1. Cd$_3$Mg$_2$S$_4$Te (R3m, no. 160): r2SCAN atomic volume 26.2 Å^3/atom
2. AlIn$_2$N$_4$Sc (Cmmm, no. 65): r2SCAN atomic volume 11.4 Å^3/atom